{"compound": "GaSb2", "space_group": "R-3m", "method": "r²SCAN+rVV10", "shear modulus μ [GPa]": 16, "Young's modulus (Y) [GPa]": 42}